formula	space group	theory	transverse wave speed c$_{T}$ in a polycrystalline solid [km s⁻¹]	Debye temperature derived from elastic moduli [K]
Al7P4Sb3	R3	DFT-PBEsol	3.315	381.9